At the r2SCAN+SOC level, Au3Ag2In (space group Pmmn) (remark: doubtful: it includes the strain energy of another functional's geometry) shows an energy of formation of -0.10 eV per atom.
According to DFT-PBEsol, K4Mg4As2BiSb (space group I4mm) has a volume of 29.2 Å³ per atom.
According to DFT (LDA), Pd2AgCu5 (space group I4/mmm) has a density of states within about 0.4 eV of the Fermi level of 0.348 states/eV per atom.
At the DFT-HSE06 level, the (100) Al5P3As2 surface (space group C2) (slab thickness = 4.4 Å) shows a work function of 4.81 eV.
At the rev-vdW-DF2 level, Sn3SiGe2N8 (space group Cm) (remark: doubtful: it includes the strain energy of another functional's geometry) shows an energy of mixing from Sn3Ge3N8 and Sn3Si3N8 in the Imm2 structure of -7.354 meV/atom.
According to DFT-PBEsol, Sc2Ti6As3P (space group Amm2) has a volume of 16.1 Å³ per atom.
At the DFT-PBEsol level, Hf replacing Ta in Ta2W2MoN5 (space group P-6m2) (on 1 of 8 sublattice sites) (remark: doubtful: the cells may differ in a second way, such as a distortion that only some of them made, so their differences needn't come from the stated change) shows a density of states within about 0.4 eV of the Fermi level of 0.314 states/eV per atom.
At the DFT-PBEsol level, Ca2Pd6Sb (space group C2/m) shows a lowest optical phonon at the zone centre (negative if imaginary) of 64.51 cm⁻¹.
At the DFT-r2SCAN level, Hg replacing Al in ScAlTa2O8 (space group P2/m) (on 1 of 4 sublattice sites) shows a lattice constant a of 4.723 Å, a lattice constant b of 3.073 Å, a lattice constant c of 9.449 Å, a mean distance from the doped site to its 6 nearest neighbours of 2.209 Å and a change in volume per atom of 3.150 %.
According to N12, Pt2Pd6AsP (space group Cm) has a density of states within about 0.4 eV of the Fermi level of 0.484 states/eV per atom and an energy of mixing from PtPd3P and PtPd3As in the C2/m structure of 3.487 meV/atom.
According to DFT-PBEsol, the (10-10) TiMn2O6 surface (space group P-31m) (slab thickness = 4.1 Å) (remark: not the ground state; doubtful) has a work function of 5.56 eV.
At the DFT-r2SCAN level, the (001) Zr2TiRh3 surface (space group Immm) (slab thickness = 21.9 Å) shows a density of states within about 0.2 eV of the Fermi level of 0.476 states/eV per atom.
According to HISS, the (100) Be2Zn3SSe4 surface (space group I-4m2) (slab thickness = 5.7 Å) has an electron affinity of 3.58 eV.
According to r2SCAN+rVV10, the (110) ZrCuGa surface (space group F-43m) (slab thickness = 12.5 Å) has a surface energy of 2.31 J/m².
According to DFT-PBEsol, Ga replacing Pb (next to 3 S and 3 Te) in Pb7S2Te5 (space group P-1) (on 1 of 14 sublattice sites) has a substitution energy of 0.89 eV.
According to HSE12s, Ge replacing Sn in D019 Ti3Sn (on 1 of 6 sublattice sites) has a density of states within about 0.4 eV of the Fermi level of 0.787 states/eV per atom.